DFT results

According to r2SCAN, Zr3InN in Cmcm has a crystallographic density Dx of 7.21 g/cm3, a decomposition energy (negative if stable) of -52 meV atom⁻¹, a cohesive energy per atom of 5.91 eV atom⁻¹ and a density of states at the Fermi level of 0.48 per eV per atom. According to r2SCAN, Mg8Rh3IrCu12 in R-3m has a crystallographic density Dx of 6.98 g/cm3, a decomposition energy (negative if stable) of 11 meV atom⁻¹, a cohesive energy per atom of 3.71 eV atom⁻¹ and a density of states at the Fermi level of 0.41 per eV per atom. According to r2SCAN, Li2SiSe2S in Cmc21 has a crystallographic density Dx of 2.95 g/cm3, a decomposition energy (negative if stable) of 15 meV atom⁻¹ and a cohesive energy per atom of 3.70 eV atom⁻¹. At the r2SCAN level, Ge5O(AsO4)6 in R-3 shows a crystallographic density Dx of 3.97 g/cm3, a decomposition energy (negative if stable) of 15 meV atom⁻¹ and a cohesive energy per atom of 4.45 eV atom⁻¹. According to r2SCAN, NiPdAu5CdIn in P1 has a crystallographic density Dx of 14.95 g/cm3, a decomposition energy (negative if stable) of 82 meV atom⁻¹, a cohesive energy per atom of 3.38 eV atom⁻¹ and a density of states at the Fermi level of 0.34 per eV per atom. According to r2SCAN, Hf2In2N in P-3m1 has a crystallographic density Dx of 10.97 g/cm3, a decomposition energy (negative if stable) of 130 meV atom⁻¹, a cohesive energy per atom of 5.26 eV atom⁻¹ and a density of states at the Fermi level of 0.50 per eV per atom. According to r2SCAN0, Ba7Ca16CdBr48 in P31m has a crystallographic density Dx of 3.49 g/cm3 and a decomposition energy (negative if stable) of 34 meV atom⁻¹. According to r2SCAN+rVV10, InAlAs2 in Pna21 has a crystallographic density Dx of 4.81 g/cm3, a decomposition energy (negative if stable) of 5 meV atom⁻¹ and a cohesive energy per atom of 3.61 eV atom⁻¹. At the PBEsol level, LiCuAl2 in F-43m shows a crystallographic density Dx of 3.68 g/cm3, a decomposition energy (negative if stable) of 140 meV atom⁻¹ and a density of states at the Fermi level of 0.25 per eV per atom. According to r2SCAN+rVV10, In4Nb3O6 in P21/m has a crystallographic density Dx of 7.18 g/cm3, a decomposition energy (negative if stable) of 148 meV atom⁻¹, a cohesive energy per atom of 5.51 eV atom⁻¹ and a density of states at the Fermi level of 0.24 per eV per atom. According to r2SCAN+rVV10, GeTeSe in Pna21 has a crystallographic density Dx of 5.12 g/cm3, a decomposition energy (negative if stable) of 41 meV atom⁻¹ and a cohesive energy per atom of 3.22 eV atom⁻¹. When GeTeSe (α) is measured, the density is 5.6 g/cm³. At the r2SCAN+rVV10 level, Sr20Ag17Au16 in Cm shows a crystallographic density Dx of 7.78 g/cm3, a decomposition energy (negative if stable) of 52 meV atom⁻¹, a cohesive energy per atom of 3.39 eV atom⁻¹ and a density of states at the Fermi level of 0.35 per eV per atom. According to r2SCAN, Ni2Pd5 in I4/mmm has a crystallographic density Dx of 11.21 g/cm3, a decomposition energy (negative if stable) of 27 meV atom⁻¹, a cohesive energy per atom of 4.25 eV atom⁻¹ and a density of states at the Fermi level of 1.09 per eV per atom. According to r2SCAN, Li4Ca3Ge2N6 in C2/m has a crystallographic density Dx of 3.56 g/cm3, a decomposition energy (negative if stable) of -35 meV atom⁻¹ and a cohesive energy per atom of 4.09 eV atom⁻¹. According to r2SCAN+U, Ba2MnO3 in Pnma has a crystallographic density Dx of 5.90 g/cm3 and a decomposition energy (negative if stable) of 33 meV atom⁻¹. At the r2SCAN level, CdZn2F6 in Pbcn shows a crystallographic density Dx of 5.44 g/cm3, a decomposition energy (negative if stable) of 12 meV atom⁻¹ and a cohesive energy per atom of 3.58 eV atom⁻¹. According to r2SCAN, Mg2PtGa3 in Cmcm has a crystallographic density Dx of 7.45 g/cm3, a decomposition energy (negative if stable) of 87 meV atom⁻¹, a cohesive energy per atom of 3.34 eV atom⁻¹ and a density of states at the Fermi level of 0.25 per eV per atom. At the r2SCAN+rVV10 level, MgBe2Te3 in Cmc21 shows a crystallographic density Dx of 4.58 g/cm3 and a cohesive energy per atom of 3.47 eV atom⁻¹. According to r2SCAN, PdSnS in Pca21 has a crystallographic density Dx of 7.25 g/cm3, a decomposition energy (negative if stable) of -36 meV atom⁻¹ and a cohesive energy per atom of 3.96 eV atom⁻¹. According to r2SCAN+rVV10, Bi7Ir(PO4)8 in P1 has a crystallographic density Dx of 6.91 g/cm3, a decomposition energy (negative if stable) of 44 meV atom⁻¹ and a cohesive energy per atom of 5.07 eV atom⁻¹. At the r2SCAN+rVV10 level, Tc3Ge2As in P212121 shows a crystallographic density Dx of 9.79 g/cm3, a decomposition energy (negative if stable) of 41 meV atom⁻¹, a cohesive energy per atom of 5.38 eV atom⁻¹ and a density of states at the Fermi level of 0.72 per eV per atom. At the r2SCAN+U level, NiAl5O9 in Cc shows a crystallographic density Dx of 4.34 g/cm3 and a decomposition energy (negative if stable) of 32 meV atom⁻¹. According to r2SCAN, Mg2Ti5ReN8 in Immm has a crystallographic density Dx of 6.38 g/cm3, a cohesive energy per atom of 6.04 eV atom⁻¹ and a density of states at the Fermi level of 0.34 per eV per atom. According to r2SCAN+rVV10, Sr3Cu2Sn2P4 in R-3m has a crystallographic density Dx of 4.96 g/cm3, a decomposition energy (negative if stable) of -3 meV atom⁻¹ and a cohesive energy per atom of 4.01 eV atom⁻¹. According to r2SCAN, Ta14AuS2 in R-3 has a crystallographic density Dx of 15.80 g/cm3, a decomposition energy (negative if stable) of 3 meV atom⁻¹, a cohesive energy per atom of 7.39 eV atom⁻¹ and a density of states at the Fermi level of 0.68 per eV per atom. At the r2SCAN level, Co2Ga2GeSb in R3m shows a crystallographic density Dx of 7.90 g/cm3, a decomposition energy (negative if stable) of 146 meV atom⁻¹, a cohesive energy per atom of 3.62 eV atom⁻¹ and a density of states at the Fermi level of 0.60 per eV per atom. According to r2SCAN, Ti6Mo2N7 in P4/mmm has a crystallographic density Dx of 6.37 g/cm3, a decomposition energy (negative if stable) of 34 meV atom⁻¹, a cohesive energy per atom of 6.45 eV atom⁻¹ and a density of states at the Fermi level of 0.38 per eV per atom. According to r2SCAN+rVV10, Ta4Ni20Po3TeSe4 in Amm2 has a crystallographic density Dx of 9.64 g/cm3, a decomposition energy (negative if stable) of 25 meV atom⁻¹, a cohesive energy per atom of 5.03 eV atom⁻¹ and a density of states at the Fermi level of 0.44 per eV per atom. At the r2SCAN level, Ni2SiP in Pnma shows a crystallographic density Dx of 5.94 g/cm3, a decomposition energy (negative if stable) of 56 meV atom⁻¹, a cohesive energy per atom of 4.75 eV atom⁻¹ and a density of states at the Fermi level of 0.37 per eV per atom. According to PBEsol, Ti5Ta in P6/mmm has a crystallographic density Dx of 6.97 g/cm3, a decomposition energy (negative if stable) of 38 meV atom⁻¹ and a density of states at the Fermi level of 1.12 per eV per atom. At the r2SCAN level, Ga4SeS3 in R3m shows a crystallographic density Dx of 4.04 g/cm3, a decomposition energy (negative if stable) of 4 meV atom⁻¹ and a cohesive energy per atom of 3.58 eV atom⁻¹. At the r2SCAN level, Mg2OsSi in P63/mmc shows a crystallographic density Dx of 6.58 g/cm3, a decomposition energy (negative if stable) of 16 meV atom⁻¹, a cohesive energy per atom of 4.32 eV atom⁻¹ and a density of states at the Fermi level of 0.58 per eV per atom.